According to GLLB-SC, Li2Mg3BiSbTe (#156) has a calculated E_g,dir − E_g (GLLB-SC) of 0.17 eV. At the GLLB-SC level, BaTaO2N (#26) shows a calculated E_g,dir − E_g (GLLB-SC) of 0.00 eV. According to GLLB-SC, K3Ag3As2 (#166) has a calculated E_g,dir − E_g (GLLB-SC) of 0.00 eV.